DD-PBE0 on HSE06 geometries gives the magnesium–arsenic complex (Mg_Si–As_Si) in 4H-SiC (4H polytype, charge +1, spin 1, on the hexagonal site of Si and the quasi-cubic site of Si, about Cs symmetry) a total net spin on arsenic atoms of 0.00 electrons, a total net spin on carbon atoms of 1.83 electrons, a total net spin on magnesium atoms of 0.10 electrons and a total net spin on silicon atoms of 0.07 electrons. DD-PBE0 on HSE06 geometries gives Te on As's site next to a vacancy of Ga in zinc-blende GaAs (F-43m) (charge 0, spin 1, about C3v symmetry) (remark: the ground state is unsure; probably depends on the cell's size) a total net spin on arsenic atoms of 1.69 electrons, a total net spin on gallium atoms of 0.29 electrons and a total net spin on tellurium atoms of 0.02 electrons. r2SCAN on HSE06 geometries predicts that As on N's site next to Zn on Ga's site in wurtzite GaN (P63mc) (charge 0, spin 1/2, about Cs symmetry) has a total net spin on arsenic atoms of 0.43 electrons, a total net spin on gallium atoms of 0.05 electrons, a total net spin on nitrogen atoms of 0.42 electrons and a total net spin on zinc atoms of 0.10 electrons.